compound & symmetry & functional & energy of mixing from HfTiNi2Si2 and HfTiNi2Ge2 in the R3m structure [meV/atom] \\
\hline
monoclinic GeHf$_{2}$Ni$_{4}$Si$_{3}$Ti$_{2}$ & Cm, monoclinic & HSE06 & 3.665 \\